wurtzite GaN with Mg on 12.5% of the cation sites and Sn on 12.5% of the cation sites, stress-free, one quasi-random Ga36Mg6Sn6N48 cell by HSE06 (remark: not checked against measurements) → electromechanical coupling coefficient k_t² 3.1 %